initially clean, unterminated 4H-SiC(11-20) after adsorbing 18.6 nm⁻² of H, surface unit cell of 1.07 nm²
functional: HSE06//r2SCAN+rVV10
remark: a rebuilt layer, which a real surface needn't reach; r2SCAN+rVV10 missed its lab check on level shifts
vacuum-referenced VBM of the slab's upper half: -5.97 eV
CBM of the slab's upper half vs. vacuum: -1.98 eV

oxygen-vacancy–fluorine complex near the interface of an amorphous ZrO₂ film on amorphous Al₂O₃, 0.1 angstroms inside the Al₂O₃ (amorphous) from interface 1
functional: HSE06
remark: one site in one model
net spin magnetic moment in charge state +2: 1 μ_B
minimum bond length at the F atom (F–Al bond), charge state +2: 1.830 angstrom
IAO atomic charge of F for the defect in charge state +2: -0.51 e
largest Hirshfeld atomic magnetic moment, on O, in charge state +2: 0.73 μ_B

single H₂ molecule in an interstitial position in amorphous InGaZnO₄ cooled from the melt at 3 K/ps, mean across sites adjacent to voids
functional: HISS + transition-state theory with r2SCAN prefactors
remark: a learned potential made the glass; not checked against measurements
log10 rate of the lowest-barrier H₂ diffusion hop, in s⁻¹, charge state 0, T = 100 °C: 0.1

a single Pd adatom on TiN(111), with a full layer of NH in the places of the next N
functional: transition-state theory on rev-vdW-DF2 with r2SCAN+rVV10's prefactor
remark: the same calculation in r2SCAN+rVV10 missed its lab check on barriers; an idealized termination; only a scale, as the barrier is under 3 kT
adatom hop rate per path along the easy diffusion direction at 25 °C: 4.5e+10 s⁻¹
adatom hop rate per path along the easy diffusion direction at 100 °C: 8e+10 s⁻¹
adatom hop rate per path along the easy diffusion direction at 250 °C: 1.5e+11 s⁻¹
adatom hop rate per path along the easy diffusion direction at 400 °C: 2.2e+11 s⁻¹

AlH₂* → AlH* + H* on the Al-terminated NiAl(100) surface
functional: harmonic transition-state theory on rev-vdW-DF2
remark: this method missed its lab check on barriers
base-10 logarithm of the forward reaction rate constant in s⁻¹ at 200 °C: 9.9
base-10 logarithm of the forward reaction rate constant in s⁻¹ at 300 °C: 10.4
base-10 logarithm of the forward reaction rate constant in s⁻¹ at 400 °C: 10.7
common logarithm of the rate constant of the back reaction in s⁻¹ per site, at 300 °C and unit coverages: 7.7

thermal ALD of NiSi on Ni/Si-terminated NiSi(010) (axes b < a < c) from Ni(CH2CHCH2)Cp, then SiH2I2, doses: 10 Pa for 2 s then 100 Pa for 10 s, with 5 s purges
functional: a mean-field microkinetic model on rev-vdW-DF2 (worse than guessing on published processes)
remark: this model missed its lab check; growth from the precursor alone may be false; the precursor already loosens a ligand as it lands; the model has no sink for the precursor's carbon, so any that stays limits growth; some by-products' volatility is assumed; saturation is unsure, as dense layers rebuild the surface; by-products leave only because the model's crowding weakens their binding; self-limited growth, off the film's composition, with solid C favoured; not yet steady
net growth per cycle of nickel at a deposition temperature of 300 °C: 0.24 atoms/nm²
net growth per cycle of silicon at a deposition temperature of 300 °C: 0.47 atoms/nm²

amorphous In-Ga-Zn oxide (In:Ga:Zn = 3:2:1), O atom (bonded to 1 In, 1 Ga and 1 Zn; 3.80 Å from the defect) at interstitial H (charge -1; as H on metal; nearest metals In at 1.8 Å, Ga at 2.0 Å, Zn at 2.0 Å, Ga at 2.8 Å and Ga at 3.1 Å)
functional: r2SCAN
remark: not checked against measurements; a learned potential made the glass; usually not the lowest form at this charge; without the cell's charged background, about 0.2 eV higher per unit of positive charge; with the core hole its sign may differ
ΔE_B(O 1s, initial state) with respect to the pristine-film O average: -0.30 eV
O 1s binding energy shift in the initial-state approximation, relative to the same atom without the defect: 0.06 eV

hafnon (HfSiO₄), N–Al complex (N_{O}–Al_{Si}), charge +1, spin 1/2, about C1 symmetry, nucleus: Hf with 8 O at 2.04 to 2.42 Å, 3.32 Å from the atom with the most spin
functional: HSE06
remark: this charge is never the stable one; the isotropic part lacks core polarization
smallest-magnitude principal value of the ¹⁷⁷Hf hyperfine tensor: 6.40 MHz
principal component of A(¹⁷⁷Hf) with the second-largest magnitude: 6.50 MHz
principal component of A(¹⁷⁷Hf) with the largest absolute value: 9.86 MHz

wurtzite AlN (P6₃mc), substitutional Co impurity at the Al site, M_tot = 4 μ_B at q = 0, M_tot = 3 μ_B at q = -1
functional: HSE06
remark: such barriers missed their lab check, and real ones can be far lower
Marcus hole-capture barrier, q = -1: 0.79 eV

clean Ru(0001), band of the up-and-down vibration of H bonded to three Ru (one mode per cell) at the reacting site after the step H2O → OH* + H* (H2O dissociates at a bond to H), 1.0 nm² supercell
functional: r2SCAN+rVV10
remark: not checked against measurements; the product may have lower forms
absolute IR intensity A per cell (E-field perpendicular to the surface): 0.3 km/mol

TaC (Fm-3m), tensile loading in the [111] direction, uniaxial stress state
functional: r2SCAN
remark: not checked against measurements; approximate; only a few wavevectors were tested
ideal strength (true stress, limited by phonon instability): 51.4 GPa
tensile engineering strain at first instability: 12.2 %

zincblende GaP (F-43m), Si–Si complex (Si_{Ga}–Si_{Ga}), charge-state-specific ground-state geometry
functional: r2SCAN
remark: not checked against measurements
algebraically smallest eigenvalue of P_ij, the elastic dipole tensor, in the 0 charge state (positive if the crystal expands): -5.8 eV
P_2 (q = 0), elastic dipole tensor eigenvalue with P_1 ≤ P_2 ≤ P_3 (positive for expansion): -4.2 eV
P_1 in the 0 charge state (elastic dipole principal values ordered P_1 ≥ P_2 ≥ P_3, positive for dilatation of the crystal): 1.7 eV

a-In-Zn-O (cation ratio In:Zn = 1:3), Zn atom (bonded to 4 O; 2.81 Å from the defect) at an O vacancy holding two H (charge 0; as two H on metals; the missing O was bonded to 3 In and 1 Zn; nearest metals In at 1.7 Å, Zn at 2.3 Å, In at 2.4 Å, In at 2.7 Å and In at 3.6 Å)
functional: LAK on r2SCAN geometries
remark: such values missed their lab check; a learned potential made the glass
zinc-67 quadrupolar coupling C_Q: 33.0 MHz

Si₂H₆* → SiH₃SiH₂* + H* on Si-terminated PtSi(011) (b < a < c) with 5.1 F nm⁻² preadsorbed, 1.58 nm² surface supercell
functional: rev-vdW-DF2
remark: this method missed its lab check on clean surfaces' barriers
E_a,rev (from separately adsorbed products): 0.31 eV

gaseous Sb(SH), name: (sulfanyl)antimony
functional: binary-encounter-Bethe (BEB) theory on G0W0 levels//ωB97X-D3(BJ)
remark: not checked against measurements
electron energy at the ionization cross section maximum: 52 eV

monoclinic HfO₂, Ta–Ba complex (Ta_{Hf}–Ba_{Hf}), q = -1
functional: r2SCAN
remark: such values missed their lab check
O 1s E_B(defective) − E_B(pristine) in the initial-state picture for an atom 4.1 Å from the defect centre: -0.69 eV
O 1s E_B(defective) − E_B(pristine) in the initial-state picture for an atom 5.8 Å from the defect centre: -0.49 eV

surface reaction MoO₂I₂_ads → MoO₂I_ads + I_ads on Mo(110) with 14.3 × 10¹⁴ cm⁻² of preadsorbed Zn, 1.12 nm² surface supercell
functional: harmonic transition-state theory on r2SCAN+rVV10//rev-vdW-DF2
remark: the same calculation in rev-vdW-DF2 missed its lab check on clean surfaces' barriers; may be too fast, as any rise to the separated fragments isn't counted
log10 of the reactive sticking probability at 300 °C: 0.0

gas-phase ligand exchange between WH(O)Cl₃ and AlH₃ to form WH₂(O)Cl₂ and AlH₂Cl
functional: PW6B95-D3(BJ)//ωB97X-D3(BJ)
remark: not checked against measurements
ΔH_rxn at 298 K: -88.3 kJ/mol

a free-standing (001) film of 6 cation layers cut from monoclinic (P21/c) Hf0.5Zr0.5O2, Hf and Zr in alternate planes, 2×1 cell, bare, doped with 2 Sc for Hf and 1 O vacancy per 53 Å² cell, dopants in the outermost cation layer at the face with the lower vacuum level before doping
functional: r2SCAN on r2SCAN+rVV10 geometries
remark: the same calculation in r2SCAN+rVV10 missed its lab check
Sc segregation energy relative to the central layer of the film, negative for favorable segregation: -0.784 eV per Sc

amorphous In-Zn oxide (In:Zn = 1:2), O atom (bonded to 4 Zn at 1.94 to 2.08 Å), defect-free, quenched sample 4
functional: r2SCAN
remark: such values missed their lab check; a learned potential made the glass
electric quadrupole coupling constant C_Q of the O-17 nucleus: 2.35 MHz
EFG asymmetry parameter η: 0.14

amorphous SiO2 with 4.1 Si-CH3 per nm², surface C atom (bonded to 3 H, and to N of the adsorbate; 0.5 Å above the adsorbate-free surface's top heavy atom) beside reacted NO (turned into CH3NO (with CH3 from the slab, on Si)), coverage 0.69 per nm²
functional: r2SCAN ΔSCF on r2SCAN+rVV10 geometries
remark: its lab check passed, but had no case like this; one small patch, and a learned potential made the glass; other products may be lower
C 1s BE (vs. E_vac of the adsorbate-free surface, one-point calibration to experiment): 291.06 eV

clean Ti(0001), reaction H2 → H* + H* (dissociative adsorption), surface cell area 1.19 nm²
functional: RPBE//r2SCAN+rVV10
remark: not checked against measurements; its electronic state is in doubt; r2SCAN+rVV10's magnetism here may be an artefact
energy of reaction, from isolated reactants to product: -1.79 eV
best-site reaction energy, separated reactants to product (best of the sites found): -1.97 eV

La,P-codoped polar orthorhombic HfO₂ (Pca2₁) with 3.12% La and 3.12% P on the cation sites, fully relaxed, single Hf₃₀LaPO₆₄ SQS
functional: r2SCAN+rVV10
mean static relative permittivity at constant strain: 22.1
static dielectric constant along the long a axis at fixed strain: 19.1
ε_22^S (static): 23.9
static dielectric constant parallel to the polarization axis c at constant strain: 23.4

monoclinic (P21/c) ZrO2 with Sc on 6.25% of the cation sites, compensating vacancies on 1.56% of the O sites and uncompensated vacancies on 3.12% of the O sites, stress-free, one quasi-random Zr30Sc2O61 cell
functional: r2SCAN
remark: not checked against measurements
ΔE vs. Pca2_1: -42.0 meV per formula unit